{"compound": "F-43m BP(110) on Pnma LaScO3(100)", "method": "r2SCAN+rVV10", "work of separation [J/m²]": 1.94, "shortest distance across [Å]": 1.46, "interface dipole [eV]": 2.33}
{"compound": "I4/mmm Y2BiO2(001) on F-43m GaP(100)", "method": "r2SCAN+rVV10", "shortest distance across [Å]": 3.06, "interface dipole [eV]": -1.67}